Simulation summary

Q: What does r2SCAN give for the (011) surface of K2Mo2O7 (P-1)?
A: The E_surf is 0.32 J m⁻².

Q: What does r²SCAN+rVV10 give for a neutral Mg vacancy in Mg2HgSe3 (Cmc21)?
A: The total magnetic moment change ΔM upon vacancy formation is 0.00 μ_B.

Task: estimate the HSE06+D3 result for monoclinic Ag2ZnSiSe3S (Cm, #8).
Answer: magnetic moment 0.00 μ_B/atom

Q: What does HSE06+MBD-FI (on r²SCAN+rVV10's structures) give for HfGe2F8 (C2/m) (scheme: MBD-FI, parts: layers)?
A: The interlayer binding energy (HSE06+MBD-FI) is 10.3 meV Å⁻².

Task: estimate the r2SCAN result for cubic NiZnSn intermetallic (F-43m, #216).
Answer: E_f -0.16 eV/atom

Q: What does G₀W₀@r²SCAN give for Ca2Al2O5 (Ima2)?
A: The calculated spin-orbit-corrected G0W0 minimum direct gap is 6.40 eV and the calculated energy difference between the lowest direct and fundamental quasiparticle gaps (G₀W₀ including spin–orbit coupling) is 0.00 eV.

Q: What does r²SCAN+rVV10 give for the (001) surface plane of orthorhombic BaAu2As4 (barium gold arsenide) (Fddd, #70)?
A: The E_surf is 0.54 J m⁻².

Q: What does r²SCAN+U give for O_i in monoclinic Ba5Co4MnO14 (barium cobalt manganese oxide) (P21, #4)?
A: The E_b of one added O atom is -0.43 eV, the volume occupied by a single inserted O atom is 6.9 Å^3, the ΔM_tot of the cell on adding one O atom is 0.00 μ_B and the magnitude of ΔV on incorporation of one O atom is 6.85 Å^3.

Q: What does r2SCAN give for the (001) surface plane of orthorhombic Y2Ru2Al intermetallic (Immm, #71)?
A: The workfunction is 2.33 eV.

Q: What does RPBE give for the (100) surface of CuCo2S4 (Fd-3m)?
A: The CO adsorption energy (RPBE) is -0.78 eV.

Q: What does r2SCAN give for the (120) surface plane of triclinic Ag8Ga7AlO16 (silver gallium aluminum oxide) (P1, #1)?
A: The E_surf is 1.05 J m⁻².

Task: estimate the r2SCAN result for rhombohedral Mg4Ag3Zn intermetallic (R-3m, #166).
Answer: magnetic moment 0.00 μ_B/atom

Task: estimate the the RPA on parting layers (on PBEsol's orbitals, with optB86b-vdW's spacing and relaxation) result for trigonal Ge2Se3 (P-31m, #162).
Answer: exfoliation energy in the random phase approximation 13.8 meV Å⁻²

Task: estimate the r2SCAN result for the (1-11) surface of Be8Cd8Si16BiAs31 (P1).
Answer: E_surf 0.70 J m⁻²

Q: What does G0W0 with spin-orbit coupling give for monoclinic ordered Mg0.6Hg0.4Se (C2, #5)?
A: The calculated bandgap is 2.33 eV.

Q: What does r2SCAN give for ZrTa2C3 (Immm)?
A: The E_f is -0.82 eV/atom.

Task: estimate the a hydrogen-like model (on r²SCAN+rVV10's band mass) result for interstitial Ga in HgCdSe2 (P-4m2) (remark: a hydrogen-like estimate).
Answer: HSE06 donor ionization energy 0.00 eV and distance of the deepest charge transition level from the closer band edge, calculated with HSE06 0.03 eV

Q: What does r2SCAN give for hexagonal ScMn6GaGe5 (scandium manganese gallium germanide) (P-6m2, #187)?
A: The elastic shear modulus is 92 GPa and the Young's modulus E is 224 GPa.

Task: estimate the r²SCAN+rVV10 result for orthorhombic Ba3SiO (Pnma, #62).
Answer: elastic shear modulus 23 GPa and Young's modulus E 59 GPa

Q: What does r2SCAN give for Co5B16 (Pmma)?
A: The incompressibility is 275 GPa.

Task: estimate the r2SCAN result for monoclinic LaSbS3 (P21/c, #14).
Answer: volume 24.0 Å³ per atom

Q: What does HSE06 give for wurtzite-stannite Cu2HgSiS4?
A: The N_v*K* for holes (HSE06) is 1.4, the m_h* in the lightest direction (HSE06) is 0.62 m0, the largest principal hole effective mass (HSE06) is 1.63 m0, the minimum vertical separation between the two highest valence bands near the VBM (HSE06) is 0.04 eV, the assured hole complexity factor calculated with the HSE06 hybrid functional is 1.1 and the assured m*_DOS,h (HSE06) is 0.85 m0.

Task: estimate the r2SCAN result for the (101) surface plane of orthorhombic LaZrPt intermetallic (Pnma, #62).
Answer: workfunction 2.76 eV

Q: What does r²SCAN+rVV10 give for monoclinic BaSb2P (C2/m, #12)?
A: The elongation of the equilibrium crystal habit is 1.11, the flatness of the equilibrium crystal habit is 1.055, the percentage area of the main crystallographic form in the equilibrium habit is 38 %, the average surface energy of the equilibrium crystal shape is 0.50 J m⁻², the energy of formation for a particle 5 nanometres in size is -0.513 eV/atom and the equilibrium morphology sphericity is 0.92.